## W3Ni2N (space group P4132), (321) surface, no spin
DFT (r2SCAN) results
E_surf: 3.15 J/m^2